Calculated properties

Q: What does MS-PBEl give for Ag3In (space group #194) (at the lattice parameters of Pd3In)?
A: The density of states within about 0.2 eV of the Fermi level is 0.264 states/eV per atom.

Task: estimate the OFR2 result for aluminum monoselenide (space group #225).
Answer: density of states within about 0.2 eV of the Fermi level 0.447 states/eV per atom and mean Fermi velocity 8.489 10⁵ m/s

Task: estimate the AM05 result for TiMo2Si2C5 (space group #160) (+2% equibiaxial strain in (0001)).
Answer: density of states within about 0.2 eV of the Fermi level 0.414 states/eV per atom

Task: estimate the DFT (LDA) result for yttrium dialuminide (space group #191) ((0001) plane strained biaxially by +2%, remaining dimensions unchanged).
Answer: density of states within about 0.2 eV of the Fermi level 0.413 states/eV per atom, mean Fermi velocity 5.654 10⁵ m/s and mean in-plane stress, positive in tension 4.077 GPa

Task: estimate the HISS result for Sn3Si4C3 (space group #160) (+1% equibiaxial strain in (0001)) (remark: doubtful).
Answer: density of states within about 0.2 eV of the Fermi level 0.067 states/eV per atom and energy relative to the unstrained cell 2.212 meV/atom

Q: What does DFT-PBEsol give for Pb3P4 (space group P-43m)?
A: The density of states within about 0.2 eV of the Fermi level is 0.190 states/eV per atom, the shear modulus (Hill average) is 16.25 GPa, the Young's modulus (Hill average) is 37.37 GPa, the elastic constant C11 is 35.56 GPa, the elastic constant C12 is 8.91 GPa and the elastic constant C44 is 18.55 GPa.

Q: What does mBEEF give for cesium hexabromotungstate(V) (space group #166)?
A: The density of states within about 0.2 eV of the Fermi level is 1.443 states/eV per atom.

Task: estimate the PBEsol+SOC result for Cu2AlBiO6 (space group #146).
Answer: density of states within about 0.2 eV of the Fermi level 0.538 states/eV per atom, largest spin moment on one atom 0.610 μB and largest orbital moment on one atom, in size 0.077 μB

Q: What does DFT (LDA) give for Sc2HfPd (space group #123)?
A: The density of states within about 0.2 eV of the Fermi level is 1.163 states/eV per atom and the mean Fermi velocity is 2.983 10⁵ m/s.

Q: What does OFR2 give for Sn3Si6C (space group #44) (at 4 gigapascals)?
A: The density of states within about 0.2 eV of the Fermi level is 0.122 states/eV per atom.

Task: estimate the DFT (LDA) result for LuGeTe (space group P4/nmm).
Answer: density of states within about 0.2 eV of the Fermi level 0.473 states/eV per atom

Task: estimate the WC result for BaAuGe2 (space group #166).
Answer: density of states within about 0.2 eV of the Fermi level 0.338 states/eV per atom and mean Fermi velocity 6.718 10⁵ m/s